First-principles data

With linear response in r²SCAN, we obtain for Sc2SeS in R-3m (spin-orbit: if heavy) an electron-phonon coupling λ of 0.49.

Calculations on Y<sub>2</sub>NiGaGe<sub>5</sub> in Amm2, No. 38 with linear response in r²SCAN yield an electron-phonon coupling λ of 0.61.

Calculations on FeSi-type TcSi with linear response in r²SCAN yield an electron-phonon coupling λ of 0.57.

Calculations on Ta<sub>13</sub>W<sub>3</sub> in Amm2, No. 38 with linear response in r²SCAN yield an electron-phonon coupling λ of 0.77.

With linear response in r²SCAN, we obtain for V<sub>3</sub>GaC<sub>2</sub> in P6<sub>3</sub>/mmc, No. 194 an electron-phonon coupling λ of 0.35.

With linear response in r²SCAN, we obtain for Ti<sub>4</sub>SiN<sub>2</sub> in Cmcm, No. 63 an electron-phonon coupling λ of 0.40.

With linear response in r²SCAN, we obtain for FeB-type HfSi an electron-phonon coupling λ of 0.14.

With linear response in r²SCAN, we obtain for Sr2N in R-3m an electron-phonon coupling λ of 0.08.